Within MS2, MgSiAsP (space group I2₁2₁2₁, #24) (remark: doubtful: it includes the strain energy of another functional's geometry) is found to have an energy of mixing from MgSiP2 and MgSiAs2 in the I-42d structure of 5.764 meV/atom. Within HSE06 hybrid DFT, In₄HgAs₄S (space group R3m, #160) is found to have a theoretical smallest direct gap of 0.319 eV and a hole mass (harmonic mean over directions) of 0.069 m_e. Hf2TaVC4 (space group I4/mmm) was studied in DFT (PBEsol) (remark: without LO-TO splitting), where its top optical phonon equals 727 cm⁻¹. Ni₈V (space group I4/mmm, #139) was studied in r2SCAN meta-GGA, where its energy of formation equals -0.09 eV per atom. Hg₇Se₆Te (space group R3m, #160) was studied in r2SCAN meta-GGA, where its energy of formation equals -0.24 eV per atom. Within DFT-LDA, SnSi₃ (space group P-6m2, #187) (+1% uniaxial deformation along [0001]) is found to have a density of states within about 0.2 eV of the Fermi level of 0.121 states/eV per atom. Ag₂LaAl (space group R-3m, #166) was studied in DFT (PBEsol), where its density of states within about 0.2 eV of the Fermi level equals 0.557 states/eV per atom, its mean Fermi velocity equals 4.858 10⁵ m/s, its shear modulus (Hill average) equals 24.42 GPa, its Young's modulus (Hill average) equals 65.48 GPa, its elastic constant C11 equals 129.3 GPa and its elastic constant C12 equals 60.15 GPa. MgGeP2 (space group I-42d) was studied in MACE-MPA-0 (machine-learned potential), where its energy of formation equals -0.32 eV per atom. Within PET-MAD-S 1.6 (machine-learned potential), MgRh6Si4 (space group P-6m2) is found to have a bulk modulus of 193 GPa. Within MN12-SX, SrNa₂SbH (space group P4/mmm, #123) is found to have a theoretical band gap of 0.99 eV. ZrAs (zirconium monoarsenide) (space group P6₃mc, #186) was studied in WC, where its density of states within about 0.2 eV of the Fermi level equals 1.728 states/eV per atom and its mean Fermi velocity equals 1.660 10⁵ m/s. W2B (space group I4/mcm) (+1.5% uniaxial strain along [100]) was studied in PET-OMAD-S (machine-learned potential), where its energy relative to the unstrained cell equals 3.361 meV/atom and its uniaxial stress, positive in tension equals 5.819 GPa. AuHf (space group P4/nmm, #129) was studied in r2SCAN meta-GGA (remark: doubtful), where its mean distance to the nearest neighbour equals 2.846 Å. Within PET-OMAD-S (machine-learned potential), Ca₃SrF₈ (space group Pm-3m, #221) is found to have an energy of mixing from CaF2 and SrF2 in the Fm-3m structure of 11.08 meV/atom. Within SevenNet-0 (machine-learned potential), Pd₂La₂PNO₂ (space group P4mm, #99) (remark: doubtful: it relaxed to a cell whose proportions differ from the given one's by over 8%; without LO-TO splitting) is found to have a top optical phonon of 456 cm⁻¹. In2Ga2As3Sb (space group R3m) was studied in DFT (PBEsol), where its lowest optical phonon at the zone centre (negative if imaginary) equals 35.49 cm⁻¹.